## bilayer of GaSe-type Ga2SSe (Se-Ga-Ga-S from the bottom) on ZrS2 with its upper layer shifted 1/6 of the cell's long diagonal from AbC CbbC stacking, letters read from the bottom, capitals for anions, all layers strained to one lattice, AbC AccA stacking at 1/3
r²SCAN+rVV10 results
remark: not checked against measurements
energy relative to AbC AccA stacking: 42.65 meV per unit cell
interlayer gap Δz between the interfacial atomic planes: 3.466 angstrom
electrostatic potential of the top vacuum region relative to the bottom one: -88.0 mV